Computed values

Crystal; Case; Functional; Remark; Segregation energy at the most stable site, relative to the most stable site in bulk Ru (negative = bound) [eV]
Ta-doped (21-31) twin boundary in hcp Ru; segregant areal density 1.07 nm^-2; r2SCAN; this method missed its lab check; -0.58